Computed values

Within HSE06, WOCl3 (P42nm) is found to have a calculated Eg^dir of 1.31 eV.
Rb₄PdBr₂ (P4/mmm, tetragonal) was studied in r2SCAN+rVV10, where its magnetic moment per atom equals 0.1 Bohr magnetons per atom.